formula & symmetry & system & functional & remark & result & observed \\
\hline
Al4N3P & Pm & Si substituting for N (site 1 of 3), under +1.5% of biaxial strain in the (001) plane (on the ordered crystal's own axes), 1 in 12 & PBE & doubtful: the moment doesn't fit the electron count, so bands are partly filled on this k-mesh & computed widest band gap in the vicinity of the Fermi level 0.748 eV; computed energy separation between the highest filled and lowest empty states 0.000 eV & - \\
hexagonal Ti2SiGe (010) surface & P-6m2, #187 & 3.5 Å thick film & PBEsol & - & surface formation energy 1.61 J/m² & - \\
SnGeSi2O8 & P1 & - & PBEsol & - & E_form -2.13 eV atom⁻¹ & - \\
NaBiF6 & Fm-3m & - & SevenNet-0 (machine-learned potential) & - & E_form -2.11 eV atom⁻¹ & - \\
hexagonal CaGe2 & P63mc, #186 & - & PBE & - & DOS near E_F (about ±0.2 eV) 0.117 states/eV per atom & - \\
2H-SnS2 & P-3m1 & Sb substituting for Sn, under -1.6% of biaxial strain in the (0001) plane, 1 in 18 & PBE+D3(BJ) & - & unit cell dimension a 3.609 Å; c lattice constant 5.883 Å; average distance from the dopant site to its 6 nearest neighbors 2.608 Å; volume change per atom -0.061 % & - \\
rhombohedral In2TeSe & R3m, #160 & Zn_In defect (next to 1 In and 3 Te), with 12.5% zinc and -4.5% equibiaxial strain parallel to (0001) in the ordered crystal's frame & LDA & - & computed widest band gap in the vicinity of the Fermi level 0.426 eV; computed energy separation between the highest filled and lowest empty states 0.000 eV & - \\
trigonal Co7Ir3 & P3m1, #156 & - & SevenNet-l3i5 (machine-learned potential) & - & E_form 0.04 eV atom⁻¹ & - \\
chalcopyrite CuInSe2 & I-42d & (110) surface, 4.1 Å film & PET-OMat-S (machine-learned potential) & - & surface formation energy 0.28 J/m² & - \\
orthorhombic Au2Cs2I5Br & Fmm2, #42 & - & PBE & - & harmonic mean of the directional hole effective masses 0.242 m_e; mixing energy relative to CsAuBr3 and CsAuI3 in the I4/mmm structure 2.245 meV per atom & - \\
tetragonal RuMoSr2O6 (100) surface & I4/m, #87 & 11.2 Å thick film & PBE & - & E_vac − E_VBM 4.02 eV & - \\
MoNbSe4 & - & nanosheet & PBE & - & WF 5.45 eV & - \\
Ni2GeSi & P21 & (100) surface, 4.7 Å film & r²SCAN+rVV10 & - & computed band gap E_g 0.00 eV & - \\
hübnerite (WMnO4) & - & (001) face, 7.5 Å thick film & HSE06 & - & E_vac − E_VBM 6.63 eV & - \\
WZ InP (10-10) surface & - & 3.6 Å thick film & PBE & - & electron affinity χ 3.62 eV & InP (zincblende, F-43m): electron affinity 4.35 eV (300 K) \\
orthorhombic ZnHg2Te3 (010) surface & Imm2, #44 & 13.8 Å thick film & PBE+D3 & - & electron affinity χ 4.04 eV & - \\
purple plague (AuAl2) & Fm-3m & (111) surface, 13.9 Å film & LDA & - & surface formation energy 1.26 J/m² & - \\
KI & Fm-3m & Ag substituting for K, 1 in 16 & HSE06@PBE & - & computed widest band gap in the vicinity of the Fermi level 4.261 eV; computed energy separation between the highest filled and lowest empty states 4.261 eV & undoped KI (rocksalt, Fm-3m): band gap 6.3 eV (80 K, direct, Γ15(3/2)-Γ1 interband threshold, optical absorption) \\
TiCo & - & (110) thin film, thickness ≈ 8 Å & PBE & - & unit cell dimension a 2.971 Å; b lattice parameter 4.201 Å; average nearest-neighbour interatomic distance 2.481 Å; vertical height h between the lowest and highest atoms 6.439 Å & - \\
hexagonal PdSe (11-20) surface & P63/mmc, #194 & 7.6 Å thick film & r2SCAN & - & surface formation energy 0.55 J/m² & - \\
SnPtSe4 & P21/m & sheet, 2 layers & LDA & - & E_vac − E_VBM 5.67 eV & - \\
HfZrTi2VN5 & Imm2 & - & PBEsol & - & magnetization M 0.05 Bohr magnetons per atom & - \\
In2Hf2O7 & C2/m & - & PBEsol & - & V/N 14.9 Å³ per atom & - \\
CuPt-ordered InAlP2 & R3m & - & PBEsol & - & computed direct gap E_g,dir 1.531 eV & Al0.5In0.5P (alloy, F-43m): smallest direct gap 2.61 eV (film, 6e+17 carriers per cm³, p-type cladding layer in laser structure, photoreflectance) \\